Calculated properties

Within r²SCAN, heavily doped Ge (Fd-3m) with Ga substituting for 1.56% of the host atoms (6.8×10²⁰ cm⁻³) (periodic dopants in the neutral charge state, undoped r2SCAN lattice vectors, spin-orbit effects omitted, bottom of the conduction band taken at L) (remark: not checked against measurements) is found to have an energy of the conduction valley at Γ relative to the band edge (undoped host) of -0.061 eV, a change on doping in the energy of the conduction valley at Γ relative to the band edge of 0.019 eV, an energy of the conduction valley at 0.81 of the way from Γ to X relative to the band edge (undoped host) of 0.346 eV and a change on doping in the energy of the conduction valley at 0.81 of the way from Γ to X relative to the band edge of -0.010 eV.
Within HSE06 on r2SCAN geometries, Ge (Fd-3m) substitutionally doped with 1.4×10²¹ cm⁻³ C (3.12 at.%) (periodic dopants in the neutral charge state, undoped r2SCAN lattice vectors, spin-orbit effects omitted, bottom of the conduction band taken at L) (remark: not checked against measurements) is found to have an energy of the conduction valley at Γ relative to the band edge (undoped host) of -0.047 eV, a change on doping in the energy of the conduction valley at Γ relative to the band edge of -0.374 eV, an energy of the conduction valley at 0.81 of the way from Γ to X relative to the band edge (undoped host) of 0.323 eV and a change on doping in the energy of the conduction valley at 0.81 of the way from Γ to X relative to the band edge of 0.118 eV.
heavily doped Ge (Fd-3m) with Sn substituting for 1.85% of the host atoms (8.1×10²⁰ cm⁻³) (periodic dopants in the neutral charge state, undoped r2SCAN lattice vectors, spin-orbit effects omitted, bottom of the conduction band taken at L) was studied in LAK on r2SCAN geometries (remark: not checked against measurements), where its energy of the conduction valley at Γ relative to the band edge (undoped host) equals 0.032 eV, its change on doping in the energy of the conduction valley at Γ relative to the band edge equals -0.020 eV, its energy of the conduction valley at 0.81 of the way from Γ to X relative to the band edge (undoped host) equals 0.300 eV and its change on doping in the energy of the conduction valley at 0.81 of the way from Γ to X relative to the band edge equals -0.022 eV.
Within r²SCAN, heavily doped Ge (Fd-3m) with Al substituting for 1.85% of the host atoms (8.1×10²⁰ cm⁻³) (periodic dopants in the neutral charge state, undoped r2SCAN lattice vectors, spin-orbit effects omitted, bottom of the conduction band taken at L) (remark: not checked against measurements) is found to have an energy of the conduction valley at Γ relative to the band edge (undoped host) of -0.062 eV, a change on doping in the energy of the conduction valley at Γ relative to the band edge of 0.021 eV, an energy of the conduction valley at 0.81 of the way from Γ to X relative to the band edge (undoped host) of 0.346 eV and a change on doping in the energy of the conduction valley at 0.81 of the way from Γ to X relative to the band edge of -0.023 eV.
heavily doped Ge (Fd-3m) with In substituting for 0.781% of the host atoms (3.4×10²⁰ cm⁻³) (periodic dopants in the neutral charge state, undoped r2SCAN lattice vectors, spin-orbit effects omitted, bottom of the conduction band taken at L) was studied in LAK on r2SCAN geometries (remark: not checked against measurements), where its energy of the conduction valley at Γ relative to the band edge (undoped host) equals 0.032 eV, its change on doping in the energy of the conduction valley at Γ relative to the band edge equals -0.003 eV, its energy of the conduction valley at 0.81 of the way from Γ to X relative to the band edge (undoped host) equals 0.300 eV and its change on doping in the energy of the conduction valley at 0.81 of the way from Γ to X relative to the band edge equals -0.001 eV.